Calculated properties

compound, symmetry, system, functional, remark, result
single Os adatom on clean GaN(10-10), -, -, r²SCAN+rVV10, "the adatom is only metastable, as it can enter the surface; the adatom is metastable, as it's lower once it enters or rearranges the surface; functionals disagree on its spin", distance to the nearest N atom (at its lowest site) 1.91 Å; height above the clean surface's outermost atom (at its lowest site) 1.57 Å; Bader charge (at its lowest site) 0.12 e; magnitude of its Hirshfeld spin moment (at its lowest site) 1.96 μB
rutile GeO2, P42/mnm, "Pd on Ge's site, net spin 0 μB at charge 0 and 1 μB at charge -1", HSE06, "such barriers missed their lab check, and real ones can be far lower", classical capture barrier from the configuration-coordinate curves (electron capture at charge 0) 0.01 eV; Marcus capture barrier (electron capture at charge 0) 0.01 eV; classical capture barrier from the configuration-coordinate curves (hole capture at charge -1) 0.93 eV; Marcus capture barrier (hole capture at charge -1) 0.76 eV
silicon(IV) oxide, "P3121, trigonal", "(01-11) face, α-quartz structure, 16.7 Å slab, with a stepped cut in a cell of 7.31 × 9.83 Å at 110°, on one of the slab's two faces, for the outermost O atom", r²SCAN, "the slab may have begun to change phase, so it may depend on the thickness; the clean faces are a reconstruction, which may need heat to form; may depend on the slab's thickness; the indices depend on the axes' setting, which may be turned 180° about c from the usual one", Bader charge -1.60 e; shortest O-Si distance (the lower of its 2 distinct values) 1.655 Å; shortest O-Si distance (the higher of its 2 distinct values) 1.671 Å
the gas-phase protolysis BBr3 + PH3 → BBr2PH2 + HBr, -, -, transition-state theory with Eckart tunneling on r²SCAN-D4//ωB97X-D3(BJ), the same calculation in ωB97M-V missed its lab check on rates, "log10 of the rate constant in cm³ molecule⁻¹ s⁻¹ (100 °C, high-pressure limit) -25.0; log10 of the rate constant in cm³ molecule⁻¹ s⁻¹ (200 °C, high-pressure limit) -22.5; log10 of the rate constant in cm³ molecule⁻¹ s⁻¹ (300 °C, high-pressure limit) -20.8; log10 of the rate constant in cm³ molecule⁻¹ s⁻¹ (400 °C, high-pressure limit) -19.5"